First-principles data

[r²SCAN-L] Mo2IrRh in P4/mmm, +1.6% biaxial strain in the (001) plane: volume = 15.1 Å³/atom
[PBEsol+D3(BJ)] AlAs4GaMgSn in I-4, under 1 GPa pressure: volume = 24.0 Å³/atom